Calculated properties

Compound, Symmetry, System, Theory, Remark, Result
MnFe2Ni, P4mm, -, r2SCAN meta-GGA, -, magnetic moment 2.47 μB per atom
TlVO3, Pbcm, "N substituting for O (site 3 of 3), 1 in 24", r2SCAN meta-GGA, -, net spin moment of the cell 1 μB; largest spin moment on one atom 0.373 μB
BiSb3Te6, No. 6, -, PBE+D3(BJ), -, mean spacing of the layers 10.01 Å
La2ScAlO6, No. 148, -, GGA-PBE, doubtful: the cell is unstable against strain in DFT, elastic constant C11 265.2 GPa; elastic constant C12 151.0 GPa; elastic constant C13 92.94 GPa; elastic constant C33 281.4 GPa; elastic constant C44 17.38 GPa